## Zr2Ge, (100) film, about 8 Å thick, with Sn for the outermost Ge
PBEsol results
WF: 3.94 eV

## CoPdP (P4/nmm), (100)-oriented surface, 5.3 Å film
r2SCAN results
WF: 4.85 eV

## Ag3Te2 (P-421m), (001) surface, 5.1 Å film
r2SCAN results
WF: 5.25 eV

## Ti4Ru5Ga (P4/mmm), (110)-oriented surface, 8.6 Å film
PBEsol results
WF: 4.63 eV

## Ti4AuIn3 (P4/mmm), (110)-oriented surface, 4.2 Å film
LDA results
WF: 4.10 eV

## La4YCu5 (P4/mmm), (110) surface, 10.0 Å film
r2SCAN results
WF: 2.83 eV

## Hf3Zr2S8Te2, Ti substituting for Zr (next to 6 S) in a sheet, 1 in 4
PBEsol results
WF: 5.15 eV

## Ir2Pt, (010) thin film, about 12 Å thick, with Rh for the outermost Ir
PBEsol results
WF: 5.47 eV

## TiCoSn (Pnma), (010)-oriented surface, 8.1 Å film
optPBE-vdW results
WF: 4.28 eV

## NiAlP (F-43m), (110)-oriented surface, 3.8 Å film
r2SCAN results
WF: 4.44 eV

## SrAu3Sn2 (C2/m), (110) surface, 9.2 Å film
PBEsol results
WF: 3.60 eV

## Pt2SnBi (P-6m2), (11-20)-oriented surface, 8.5 Å film
r²SCAN+SOC results
WF: 4.53 eV

## MgSc2Au4In, (11-20) film, about 12 Å thick ({110} on the underlying cubic axes), with Al for the outermost In
optPBE-vdW results
WF: 4.14 eV

## LiSrZnF6 (P312), (11-20)-oriented surface, 7.7 Å film
r2SCAN results
WF: 8.89 eV

## Rb2TcCl2I4 (C2/m), (110) surface, 18.3 Å film
PBEsol results
WF: 5.19 eV

## HfAsP (P4/nmm), (100) surface, 14.3 Å film
TASK results
WF: 4.07 eV